Calculated properties

| crystal | space group | theory | density-of-states mass of conduction electrons [mₑ] | conduction-band effective DOS at 300 K [cm^-3] | E_CB2 − E_CB1 [eV] | hole effective mass [mₑ] | mdh* [mₑ] | valence band effective density of states Nv at 300 K [cm^-3] |
|---|---|---|---|---|---|---|---|---|
| Sr2PbUS6 | R3 | r2SCAN+rVV10 | 37 | 5.7e+21 | 0.26 | 1.0 | 0.97 | 2.4e+19 |